First-principles data

Calculations on hexagonal RuNbZrC [P-6m2] with EV93 yield a density of states within about 0.2 eV of the Fermi level of 0.625 states/eV per atom.
With MEAM (force field), we obtain for trigonal Co2Fe7 [P-3m1] a shear modulus (Hill average) of 81.24 GPa, a Young's modulus (Hill average) of 213.8 GPa, an elastic constant C11 of 341.0 GPa, an elastic constant C12 of 135.7 GPa, an elastic constant C13 of 102.8 GPa and an elastic constant C33 of 375.8 GPa.
With r2SCAN+SOC, we obtain for a neutral Ca interstitial in tetragonal Ca6As3O2 [I4/mmm] (cell size N_atoms = 33) a density of states within about 0.4 eV of the Fermi level of 0.357 states/eV per atom.
With r2SCAN+rVV10, we obtain for the (101) surface of MnIr2Al3 [P4/mmm] (11.2 Å film) a surface energy of 2.70 J/m2.